Calculations on an O vacancy with added 2 F near the interface of amorphous Al2O3 on amorphous InGaZnO4 (1.5 Å into the amorphous InGaZnO4 from interface 1) with HISS (remark: one site in one model; shallow levels aren't counted) yield a stable charge state across the a-InGaZnO4 band gap of 0.00 e.

Calculations on the point defect Al(i) in diamond cubic Si [No. 227] (charge +2, spin 1/2, about Td symmetry, nucleus: Si with 4 Si at 2.35 to 2.36 Å, 9.73 Å from the atom with the most spin, mean of 12 alike) with PBEsol on HSE06 geometries (remark: another electronic state than HSE06's; not a gapped ground state in this method; the isotropic part lacks core polarization) yield a ²⁹Si isotropic hyperfine coupling constant of 0.07 MHz and an anisotropic ²⁹Si hyperfine constant b (A∥ = a + 2b) of -0.03 MHz.

Calculations on Ta(OEt)5 adsorbed on α-cristobalite SiO2(101) with 4.9 single silanols per nm² (coverage 0.61 × 10¹⁴ cm⁻², molecular state) with HSE06-D3//r2SCAN+rVV10 (remark: the same calculation in r2SCAN+rVV10 missed its lab check; counts from the monomer, though the vapour can be largely dimers) yield an adsorption energy, negative when adsorption is favourable of -1.61 eV.

With PBEsol, we obtain for tetragonal (P42/nmc) Hf0.5Zr0.5O2:Be with Be at a cation-site fraction of 3.12% and compensating V_O at an O-site fraction of 1.56% (on a (111) polar-phase template at +2% epitaxial strain, in its own energetically favored orientation, one Zr16Hf15BeO63 quasirandom configuration) (remark: not checked against measurements; the tetragonal cell is distorted, and is tetragonal only on average) a mean optical dielectric constant of 5.22.

Calculations on a free-standing (001) film of 6 cation layers cut from polar orthorhombic (Pca21) ZrO2 (polar axis c, with 4 H2O taken up on each face per 27 Å² cell, faces named by its polarization as cut) with r2SCAN+rVV10 (remark: not checked against measurements; the film left that phase as it relaxed, and what it became depends on the search) yield a slab energy in excess of the bulk crystal and free H2O at 0 K, divided by the total area of both surfaces of -1.047 J/m2 and an energy with respect to the bulk monoclinic (P21/c) phase and isolated H2O at 0 K of -256.0 meV per cation.

Calculations on the point defect K(Sn) in romarchite (SnO) with r2SCAN+rVV10 yield a potassium Bader net charge at a total defect charge of -1 of 0.78 e.

With r2SCAN, we obtain for an N dangling bond (backed by two Si) with S in place of the N near the interface of Si4O5N2 on Si(001) (depth in a-Si4O5N2 = 4.5 Å, relative to interface 2) (remark: one site in one model; not checked against measurements) a passivation reaction energy (negative if exothermic) exchanging atoms with orthorhombic S8 and N2 molecules (Fermi level at mid-gap of Si) of -0.88 eV.

Calculations on hexagonal layered GaN with the atomic layers fixed flat (epitaxial constraint: wurtzite-phase (0001), biaxial strain +1%) with PBEsol (remark: not checked against measurements) yield an a lattice parameter of 3.214 angstrom and a c-axis length of 4.968 angstrom.

With rev-vdW-DF2, we obtain for an ordered monolayer of the carboxylic acid C12H24O3 (R-COOH → RCOO* + H*, R = 11-hydroxyundecyl, H* on a surface anion) on (-111) face of bare monoclinic HfO2 (remark: not checked against measurements; a small difference, which magnifies errors) a reaction energy per additional molecule as coverage goes from 2.29 to 4.58 nm⁻² (negative if favourable) of -2.7 eV.

With B2GP-PLYP-D3(BJ)//ωB97X-D3(BJ), we obtain for gaseous W(O)H (name: hydridooxotungsten) (remark: not checked against measurements; spin-contaminated) an electron affinity (adiabatic) of 1.38 eV and a vertical detachment energy (VDE) of the anion of 1.38 eV.

Calculations on a C atom (bonded to 3 H and N; one of 2 alike) of intact adsorbed HNMe2 on a-Si3N4 with 4.3 NH2/nm² and 4.3 NH/nm² (areal coverage of 0.86 per square nanometer) with r2SCAN ΔSCF on r2SCAN+rVV10 geometries (remark: not checked against measurements; one small patch, and a learned potential made the glass; the surface is metastable, as it has a lower form) yield a core-level C 1s binding-energy shift (relative to C bonded to 3 H and N in gaseous HNMe2) of -1.34 eV, an initial-state part of the C 1s shift (relative to C bonded to 3 H and N in gaseous HNMe2) of 0.09 eV and a final-state (screening) part of the C 1s shift (relative to C bonded to 3 H and N in gaseous HNMe2) of -1.43 eV.

Calculations on the transition state in the aqueous cleavage of the Si-Ge bond of SiH2(GeH3)-GeH3 (a cluster model of SiGe) by HF with HCl (3 further explicit waters, etchant at 1 mol/L, its parts already together, direct path with no adduct; at this point: Si-F forms, Si-Ge breaks and 3 H transfers) with B3LYP-D4/C-PCM yield a silicon–germanium separation along the bond to the leaving group of 2.815 angstrom, an imaginary frequency magnitude of 77 cm-1, a r(Si–F, forming) of 1.752 angstrom and an attack angle relative to the bond to the leaving group of 170 deg.

Calculations on a free-standing (-111) film of 6 cation layers cut from monoclinic (P21/c) Hf0.5Zr0.5O2 (Hf and Zr in alternate planes, bare, doped with 1 Sr for Hf and 1 O vacancy per 44 Å² cell, dopants in the second cation layer) with r2SCAN+rVV10 (remark: not checked against measurements; includes a move of the O vacancy to the surface) yield a dopant formation energy with rock-salt SrO as source and monoclinic HfO2 as sink of 0.878 eV per Sr and a ΔE_vac(doped) − ΔE_vac(undoped) with ΔE_vac taken as dopant-side face minus far face of -0.62 eV.

With rev-vdW-DF2, we obtain for MoNBr on Mo/N-terminated β-Mo2N(001) a q_ads (Bader) of -0.78 e, an adsorbate-induced work function change, one adsorbate per 1.08 nm² of 0.36 eV and a wavenumber of the stiffest harmonic adsorbate mode of 803 cm-1.

With harmonic transition-state theory on RPBE//rev-vdW-DF2, we obtain for Zn(C2H5)Cl* dissociation to Zn(C2H5)* + Cl* at the (111) surface of iridium a log10 of the reverse reaction rate per site in s⁻¹ at unit coverages and 300 °C of 11.6 and a log10 of the probability of reaction per surface impingement from the gas at 300 °C of 0.0.

With HSE06 on r2SCAN geometries, we obtain for an O atom (bonded to 4 Zn; 3.39 Å from the defect) at an O vacancy (charge 0; the missing O was bonded to 1 In and 4 Zn; nearest metals Zn at 1.7 Å, Zn at 1.7 Å, In at 2.3 Å, Zn at 2.3 Å and Zn at 2.4 Å) in amorphous In-Zn oxide (In:Zn = 1:5) (remark: such values missed their lab check; a learned potential made the glass; it may ionize in a larger cell) a ¹⁷O QCC (C_Q) of -2.96 MHz.

Calculations on the band of the symmetric C-H stretch of CH3 bonded to N (6 modes per cell) at the reacting site after the step Ge-H* + Hf(NMe2)4 → Ge-Hf(NMe2)3* + HNMe2 on H/Ge(100)-(2×1) at 1 ML coverage (one H on each dimerized Ge) (A_cell = 1.3 nm²) with r2SCAN+rVV10 (remark: the product may have lower forms) yield an average bond length for the stretching mode of 1.101 angstrom and a k_∥ (Cartesian, interatomic, along the bond) of 27.6 eV/Å².

Calculations on cyclo[C(C)CCHCHCHCH](ads) → CCHCHCHCHCC(ads) on Ru(10-15) with rev-vdW-DF2 yield a r‡(C–C), breaking bond of 2.04 angstrom, a TS imaginary mode frequency with a frozen slab (absolute value) of 366 cm-1, a net Bader charge of the adsorbate at the transition state of -1.25 e and an E_ZPE(TS) − E_ZPE(IS) of -0.06 eV.

Calculations on a Zn atom (neighbours O at 1.84, 1.95, 2.06 and 2.15 Å; nearest metal Zn at 2.70 Å) in low-density a-InGaZnO4 (ρ = 5.53 g/cm³) (pristine, quenched model 3) with LAK ΔSCF on r2SCAN geometries (remark: not checked against measurements; a learned potential made the glass) yield a Zn 2p core-level binding energy shift relative to the Zn average in the defect-free film of 0.15 eV.

With r2SCAN+rVV10, we obtain for bis(ethylbenzene)molybdenum adsorbed on a full inhibitor layer of trimethoxy(propyl)silane (bound by Si(nPr)(OMe)3 → SiC5H13O2* + CH3O*; 1.7 per nm²), less one molecule per cell, on bare TiN(100) surface (slab cell with a surface area of 1.78 nm²) (remark: its electronic state is in doubt) a closest H···Ti contact, H of the molecule to Ti of the surface of 3.10 angstrom, a vertical distance of the precursor's Mo above the undisturbed layer's highest heavy atom of 1.1 angstrom and a net molecular charge in the adsorbed state (Bader partitioning) of -0.01 e.

With RPBE on rescaled r2SCAN geometries, we obtain for diffusion of interstitial He in ScAl3 [No. 221] (remark: not checked against measurements) an E_m (3D diffusion, without ZPE) of 0.98 eV and an energy barrier to diffusion in 3D with zero-point vibrational energy from r2SCAN of 0.97 eV.

Calculations on hydroxylated α-phase Al2O3(0001) with 15.3 bridging OH per nm², after adsorbing 5.8 HF per nm² (A = 1.37 nm² per surface cell) with r2SCAN+rVV10 (remark: a rebuilt layer, which a real surface needn't reach) yield a mean Bader charge before modification of surface Al bonded to 1 F of the added atoms of 2.60 e, a post-modification mean Bader charge of surface Al bound to 1 added F of 2.61 e, a ⟨d(Al–O)⟩ of the intact back bonds before modification for surface Al bonded to 1 of the added F atoms of 1.896 angstrom and an average backbond length to O after the modification for surface Al bound to 1 of the added F (intact backbonds only) of 1.888 angstrom.

With ωB97X-D3(BJ), we obtain for gaseous TaCl(OEt) (name: chloro(ethoxo)tantalum) (remark: a ground state's spin is unsure) an energy of zero-point vibrations of 1.954 eV.

Calculations on HfI4 adsorbed on a full inhibitor layer of butanal (bound by butanal → C4H7O* + ½ H2; 4.0 per nm²) on clean tungsten (110) surface (lateral cell area 1.48 nm², under 10 Pa of gas) with transition-state theory on r2SCAN+rVV10 (remark: not checked against measurements; with estimated vibrations) yield a base-10 logarithm of the equilibrium fractional coverage of the intact adsorbate at 250 °C, without reactions of -11.1.

Calculations on solid Ga(C7H13N2)(Me)2 (C7H13N2 has SMILES CN=C(C)C=C(C)[N-]C) (molecular crystal, space group Pmmn, 2 formula units per primitive cell, hypothetical packing copied from the Al analogue) with r2SCAN+rVV10//rev-vdW-DF2 (remark: the same calculation in rev-vdW-DF2 missed its lab check on differences between like compounds; melting and decomposition are ignored) yield a log10 VP (Pa, 25 °C) of -1.5, a log10 VP (Pa, 75 °C) of 1.0, a log10 VP (Pa, 125 °C) of 2.9 and a sublimation temperature T_sub at a vapour pressure of 1 mmHg of 375 K.

Calculations on the point defect Li(i) in zinc blende BAs (in the q = +1 charge state) with PBEsol yield an on-site IFC of Li (isotropic) of 7.4 eV/Å².

Calculations on SiH2N(CH3)2 adsorbed on Ti5Si3(0001) exposing both Si and Ti atoms with r2SCAN+rVV10//rev-vdW-DF2 (remark: the same calculation in rev-vdW-DF2 missed its lab check; run without spin, with rev-vdW-DF2's change with spin added; the program warned about an electronic state) yield a formation energy ΔE_f with respect to gaseous CH4, NH3, SiH4 and H2 of -1.19 eV.

Calculations on a free-standing (001) film of 6 cation layers cut from polar orthorhombic (Pca21) HfO2 (polar axis c, 1×2 cell, with 2 × (OH⁻ added on the positive face and H⁺ added on the negative face), doped with 2 Lu for Hf and 1 O vacancy per 52 Å² cell, dopants in the middle layers) with LDA on r2SCAN+rVV10 geometries (remark: not checked against measurements) yield a solution energy (taking up bixbyite Lu2O3 and giving off monoclinic HfO2) of -0.131 eV per Lu.

With r2SCAN+rVV10 on rev-vdW-DF2 geometries, we obtain for an ordered monolayer of the phosphonic acid C12H27O3P (R-PO(OH)2 → RPO3H* + ½ H2, R = dodecyl) on bare Ta(110) (4.35 molecules per nm², 1 per cell) (remark: this kind of calculation missed its lab check; such changes were mostly too negative) a Φ_coated − Φ_uncoated of -2.66 eV.

With r2SCAN+rVV10//rev-vdW-DF2, we obtain for the reaction Al(Cp)* → Al* + (Cp)* on Al/Co-terminated CoAl(110) (remark: the same calculation in rev-vdW-DF2 missed its lab check; the slab's lower magnetic state isn't used) an energy barrier for the surface reaction from the adsorbed initial state of 1.10 eV and an apparent activation energy relative to the gas-phase reactant of -2.40 eV.

With r2SCAN+rVV10//rev-vdW-DF2, we obtain for scission of surface-bound SiH(CH3)2 into surface-bound SiHCH3 and CH3 on Cu(111) (remark: not checked against measurements) a Δ_rE for separately adsorbed species of 0.72 eV.

With r2SCAN-D4//PBE0-D3(BJ), we obtain for the gas-phase reaction Al(CH3CH(CH2)CH3)2(iPr-amd) → Al(CH3CH(CH2)CH3)(iPr-amd)(CH3) + CH3CHCH2 (iPr-amd: N,N'-diisopropylacetamidinate) (remark: not checked against measurements) a ΔH_r(T = 298 K) of 79.5 kJ mol⁻¹.